DFT results

LAK run on oxygen vacancy in a metal-insulator-metal structure with amorphous HfO2 and Pt(111) electrodes, 5.2 Å from the electrode's outer plane at interface 2, in the amorphous HfO2, at a site bonded to 4 Hf, 9.9×10¹³ per cm² (remark: one site in one model; the charge is unsure; run without spin) finished: charge state at the electrode Fermi level = 2 e
HSE06 run on an O vacancy in a stack of monoclinic HfO2(001) between Ti3AlC(001) electrodes, 6.9 Å from the electrode's outer plane at interface 1, in the monoclinic HfO2, at a site bonded to 4 Hf, 7.5×10¹³ per cm² (remark: one site in one model; includes a false magnetism of the electrode) finished: charge state at the electrode Fermi level = 0.00 e, number of electrons donated to the metal gate by the defect, Bader partitioning = 0.02, d_min(Hf–Hf) across the vacancy = 3.39 angstrom
r²SCAN run on an O vacancy in a stack of monoclinic ZrO2(010) between TiN(001) electrodes, 6.5 Å from the electrode's outer plane at interface 2, in the monoclinic ZrO2, at a site bonded to 3 Zr, 9.2×10¹³ per cm² (remark: one site in one model) finished: charge state at the electrode Fermi level = 0.00 e, number of electrons donated to the metal gate by the defect, Bader partitioning = -0.01, d_min(Zr–Zr) across the vacancy = 3.33 angstrom
r²SCAN run on interstitial oxygen in an m-HfO2(010) stack contacted on both sides by TiN(001) electrodes, with an O excess of 7.5 nm⁻², 9.9 Å from the electrode's outer plane at interface 2, in the monoclinic HfO2, 9.4×10¹³ per cm² (remark: one site in one model) finished: charge state at the electrode Fermi level = -2 e, number of electrons donated to the metal gate by the defect, Bader partitioning = -0.68, net atomic charge of O from Bader analysis = -1.32 e, d_min of the O atom (bond to Hf) = 2.08 angstrom
LAK run on O interstitial in an Ru(0001)/amorphous HfO2/Ru(0001) stack, 7.5 Å from the electrode's outer plane at interface 1, in the amorphous HfO2, 10.5×10¹³ per cm² (remark: one site in one model; includes another atom's leaving its site) finished: charge state at the electrode Fermi level = -2 e, number of electrons donated to the metal gate by the defect, Bader partitioning = -0.86, net atomic charge of O from Bader analysis = -1.35 e
r²SCAN run on substitutional F at the O site in an amorphous SiO2 stack between Ru(0001) electrodes with 1.1 extra O/nm², 7.2 Å from the electrode's outer plane at interface 1, in the amorphous SiO2, at a site bonded to 2 Si, 10.5×10¹³ per cm² (remark: one site in one model) finished: charge state at the electrode Fermi level = 0.00 e, number of electrons donated to the metal gate by the defect, Bader partitioning = 0.03, net atomic charge of F from Bader analysis = -0.87 e, d_min of the F atom (bond to Si) = 1.57 angstrom
LAK run on La on Hf's site in a stack of amorphous HfO2 between W(110) electrodes with 6.2 more O per nm², 9.1 Å from the electrode's outer plane at interface 2, in the amorphous HfO2, at a site bonded to 7 O, 8.8×10¹³ per cm² (remark: one site in one model) finished: charge state at the electrode Fermi level = -1 e, number of electrons donated to the metal gate by the defect, Bader partitioning = -0.41, net atomic charge of La from Bader analysis = 2.17 e
HSE06 run on substitutional aluminum on the hafnium site in a monoclinic HfO2(010) capacitor with two Mo(110) electrodes and 5.6 extra oxygen atoms per square nanometer, 8.0 Å from the electrode's outer plane at interface 1, in the monoclinic HfO2, at a site bonded to 7 O, 9.4×10¹³ per cm² (remark: one site in one model) finished: charge state at the electrode Fermi level = -1 e, number of electrons donated to the metal gate by the defect, Bader partitioning = -0.39, d_min of the Al atom (bond to O) = 1.85 angstrom, net atomic charge of Al from Bader analysis = 2.59 e
LAK run on O vacancy in a TiN(111)/orthorhombic Hf0.5Zr0.5O2/TiN(111) stack with 5.6 extra O atoms per nm², 6.3 Å from the electrode's outer plane at interface 1, in the orthorhombic Hf0.5Zr0.5O2, at a site bonded to 2 Hf + 2 Zr, 6.3×10¹³ per cm² (remark: one site in one model; the oxide holds a little charge at the Fermi level) finished: charge state at the electrode Fermi level = -2 e
r²SCAN run on F on O's site in a stack of orthorhombic Hf0.5Zr0.5O2 between W(001) electrodes with 6.0 more O per nm², 8.9 Å from the electrode's outer plane at interface 2, in the orthorhombic Hf0.5Zr0.5O2, at a site bonded to 2 Hf + 1 Zr, 7.5×10¹³ per cm² (remark: one site in one model) finished: charge state at the electrode Fermi level = 1 e, number of electrons donated to the metal gate by the defect, Bader partitioning = 0.38, net atomic charge of F from Bader analysis = -0.82 e, d_min of the F atom (bond to Hf) = 2.16 angstrom
LAK run on oxygen vacancy in TiN(001)/amorphous SiO2/TiN(001) capacitor stack with 1.7 nm⁻² of additional oxygen, 8.5 Å from the electrode's outer plane at interface 1, in the amorphous SiO2, at a site bonded to 2 Si, 8.6×10¹³ per cm² (remark: one site in one model) finished: charge state at the electrode Fermi level = 0.00 e, number of electrons donated to the metal gate by the defect, Bader partitioning = 0.00